According to r²SCAN, rhombohedral CrTi3S6 (R-3) has a volumetric mass density of 3.64 g/cm^3, a formation energy with respect to competing phases of 2 meV atom⁻¹, a cohesive energy per atom of 5.02 eV/atom and a DOS at EF of 0.42 per eV per atom.